We ran r2SCAN+rVV10 on a HgCd₂S₃(331̄) slab in Cc, No. 9 and found that its surface energy is 0.51 J/m².

When ordered AlSb₀.₅P₀.₅ in I4̄2d, No. 122 is calculated with Boltzmann equation in r2SCAN+rVV10, the share of the lattice thermal conductivity that is tunnelling between modes at 300 K by the Boltzmann equation in r2SCAN is 0.40 %, the ratio of the best direction's lattice thermal conductivity to the worst's at 300 K by the Boltzmann equation in r2SCAN is 1.08, the lattice thermal conductivity in its worst direction at 300 K by the Boltzmann equation in r2SCAN is 30.09 W/(m K), the mean width of the phonons, as a share of their frequency, at 300 K by the Boltzmann equation in r2SCAN is 0.41 % and the mean lattice thermal conductivity at 300 K by the Boltzmann equation in r2SCAN is 31.79 W/(m K).

We ran r2SCAN+rVV10 on ordered Cd₀.₇₅Zn₀.₂₅S in I4̄2m, No. 121 and found that its density is 4.70 g/cm³, its energy above competing phases is 8 meV/atom and its cohesive energy is 3.07 eV/atom.

We ran r2SCAN+U on CuMg₁₄ZnO₁₆ in Cmmm, No. 65 (remark: the magnetic order is undecided) and found that its largest atomic moment is 0.70 μB, its magnetisation is 0.04 T and its lead of parallel spins over the best other order is -0.7 meV per magnetic atom.

We ran DFT-r2SCAN on La₂Zn₁₇ in R3̄m, No. 166 and found that its density is 7.44 g/cm³, its energy above competing phases is -3 meV/atom, its cohesive energy is 2.02 eV/atom and its states at Fermi level is 0.21 per eV per atom.

We ran DFT-r2SCAN on Gd₅Te₇ in C2/m, No. 12 and found that its density is 7.01 g/cm³, its energy above competing phases is 19 meV/atom, its cohesive energy is 4.63 eV/atom and its states at Fermi level is 0.20 per eV per atom.

We ran Boltzmann equation in r2SCAN+U on Cs₂LiMnO₄ in Cmc2₁, No. 36 (remark: without scattering by spins) and found that its ratio of the best direction's lattice thermal conductivity to the worst's at 300 K by the Boltzmann equation in r2SCAN+U is 2.04, its lattice thermal conductivity in its worst direction at 300 K by the Boltzmann equation in r2SCAN+U is 0.71 W/(m K) and its mean lattice thermal conductivity in r2SCAN+U at 300 K is 1.05 W/(m K).

When Na₃LiGa₄Si₈O₂₄ in P2, No. 3 is calculated with DFT-HSE06, the theoretical band gap is 6.41 eV.

When ZnTi₆N₄ in Cmcm, No. 63 is calculated with DFT-r2SCAN, the energy of formation is -1.53 eV per atom.

When Al₂Si₂O₇ in C2/c, No. 15 is calculated with Boltzmann equation in r2SCAN+U, the share of the lattice thermal conductivity that is tunnelling between modes at 300 K by the Boltzmann equation in r2SCAN+U is 2.49 %, the ratio of the best direction's lattice thermal conductivity to the worst's at 300 K by the Boltzmann equation in r2SCAN+U is 1.20, the lattice thermal conductivity in its worst direction at 300 K by the Boltzmann equation in r2SCAN+U is 20.09 W/(m K), the mean width of the phonons, as a share of their frequency, at 300 K by the Boltzmann equation in r2SCAN+U is 0.74 % and the mean lattice thermal conductivity in r2SCAN+U at 300 K is 21.8 W/(m K).

When Cu₅O₂(AsO₄)₂ in P1̄, No. 2 is calculated with r2SCAN, with a core hole, the mean O 1s binding energy with a core hole is 529.86 eV and the range of the O 1s binding energies over the sites is 1.15 eV.

When NaAsF₆ in R3̄, No. 148 is calculated with DFT-HSE06, the theoretical band gap is 8.31 eV.

We ran DFT-r2SCAN on Tm₃GaC in Pm3̄m, No. 221 (remark: 4f moments left out) and found that its net moment is 0.00 μB per atom.

When Fe₃GaSi₂ in P4/mmm, No. 123 (double counting: fixed, bands: r2scan, kelvin: 600) is calculated with r2SCAN+DMFT at 600 K with a fixed double counting, paramagnetic, with an assumed rate for phonons (remark: with mostly assumed scattering), the resistivity at 600 K by DMFT is 34.3 μΩ cm and the paramagnet's Seebeck coefficient at 600 K by DMFT is -30 μV/K.

We ran DFT-HSE06 on ZnGeO₃ ilmenite and found that its theoretical least direct gap is 4.56 eV and its theoretical band gap with spin-orbit coupling is 4.37 eV.

When Sr₃WO₆ in Fm3̄m, No. 225 is calculated with MPB, on r2SCAN with the gap of HSE06, the least pitch of two waveguides at 450 nm is 790 nm.

We ran linear response in PBEsol on Sr10Sb4O3 in I4/mmm and found that its electron-phonon coupling λ is 0.37.

When the (100) surface of Mg3CdO4 in Pmn21 is calculated with DFT-r2SCAN, the surface energy is 1.37 J/m².

We ran DD-r2SCANH with spin-orbit coupling on chalcopyrite LiAlTe₂ and found that its theoretical band gap is 3.35 eV.

When CsLaCdTe3 in Cmcm is calculated with Boltzmann equation in r2SCAN+rVV10, the share of the lattice thermal conductivity that is tunnelling between modes at 300 K by the Boltzmann equation in r2SCAN is 8.78 %, the ratio of the best direction's lattice thermal conductivity to the worst's at 300 K by the Boltzmann equation in r2SCAN is 3.53, the lattice thermal conductivity in its worst direction at 300 K by the Boltzmann equation in r2SCAN is 0.38 W/(m K), the mean width of the phonons, as a share of their frequency, at 300 K by the Boltzmann equation in r2SCAN is 2.48 %, the mean lattice thermal conductivity at 300 K by the Boltzmann equation in r2SCAN is 0.85 W/(m K) and the mean lattice thermal conductivity in r2SCAN with dispersion forces at 300 K in grains of 20 nm is 0.527 W/(m K).

We ran Boltzmann equation in the hybrid HSE06 on defect chalcopyrite ZnGa₂Te₄ and found that its share of the lattice thermal conductivity that is tunnelling between modes at 300 K by the Boltzmann equation in HSE06 is 0.77 %, its ratio of the best direction's lattice thermal conductivity to the worst's at 300 K by the Boltzmann equation in HSE06 is 1.22, its lattice thermal conductivity in its worst direction at 300 K by the Boltzmann equation in HSE06 is 4.88 W/(m K), its mean width of the phonons, as a share of their frequency, at 300 K by the Boltzmann equation in HSE06 is 0.84 %, its mean lattice thermal conductivity at 300 K by the Boltzmann equation in HSE06 is 5.24 W/(m K) and its mean lattice thermal conductivity in HSE06 at 300 K in grains of 20 nm is 1.35 W/(m K).

We ran DFT-r2SCAN on μ-Nb₆Fe₇ in R3̄m, No. 166 and found that its density is 8.37 g/cm³, its energy above competing phases is -6 meV/atom, its cohesive energy is 5.51 eV/atom and its states at Fermi level is 0.80 per eV per atom.

We ran a model fitted to full electron-phonon transport (PBEsol, on bands fitted to HSE06's) on LiPN₂ in I4̄2d, No. 122 and found that its best power factor with electrons, as a mean over directions, by a model fitted to full matrix elements is 9.4 μW/(cm K²).

When Sr₂La₂O₅ in Cmcm, No. 63 is calculated with r2SCAN+rVV10, the energy of formation is -3.37 eV per atom.